{"formula": "MgCdS2(100) surface", "sg": "P-4m2", "case": "10.2 Å film", "xc": "r2SCAN", "ionization potential [eV]": 6.30}
{"formula": "Zn3SSeTe(100) surface", "sg": "Imm2", "case": "6.1 Å film", "xc": "rVV10", "ionization potential [eV]": 5.32}
{"formula": "Pb2SnSeTe2", "sg": "P3m1", "case": "(11-20) surface, 8.9 Å film", "xc": "MS0", "ionization potential [eV]": 4.68}
{"formula": "CaZrV2O8(100) surface", "sg": "I-4m2", "case": "7.0 Å film", "xc": "SG4", "ionization potential [eV]": 7.31}
{"formula": "Al2Te5", "sg": "C2/m", "case": "ultrathin sheet, 3 layers", "xc": "HISS+SOC", "ionization potential [eV]": 5.31}
{"formula": "BeHgZn3Te5(100) surface", "sg": "Imm2", "case": "4.3 Å film", "xc": "HSE06", "ionization potential [eV]": 5.46}
{"formula": "Na2CN2", "sg": "C2/m", "case": "(100) surface, 9.5 Å film", "xc": "HSE06", "ionization potential [eV]": 4.78}
{"formula": "InGaSe2", "sg": "Pmm2", "case": "ultrathin sheet, 1 layer", "xc": "r²SCAN+D3(BJ)", "ionization potential [eV]": 6.04}
{"formula": "Cs2HgClBr3(100) surface", "sg": "Immm", "case": "5.4 Å film", "xc": "LDA", "ionization potential [eV]": 5.72}
{"formula": "Ti2N2O(010) surface", "sg": "Cmc21", "case": "6.0 Å film", "xc": "PBEsol", "ionization potential [eV]": 4.83}
{"formula": "Cs2PbSbH(010) surface", "sg": "P21/m", "case": "13.9 Å film", "xc": "PBEsol", "ionization potential [eV]": 2.77}
{"formula": "SrZnO2(010) surface", "sg": "Pnma", "case": "8.3 Å film", "xc": "HSE12", "ionization potential [eV]": 5.29}
{"formula": "CsRbHCl(11-20) surface", "sg": "R3m", "case": "6.8 Å film", "xc": "TASK", "ionization potential [eV]": 3.53}
{"formula": "ZnSbI", "sg": "Cmcm", "case": "ultrathin sheet, 2 layers", "xc": "HSE12+SOC", "ionization potential [eV]": 5.32}
{"formula": "Mg2CdZn2Te5(100) surface", "sg": "I-4m2", "case": "4.4 Å film", "xc": "r2SCAN", "ionization potential [eV]": 5.71}
{"formula": "Ga3PAs2(110) surface", "sg": "Cmc21", "case": "11.6 Å film", "xc": "HSE12", "ionization potential [eV]": 5.67}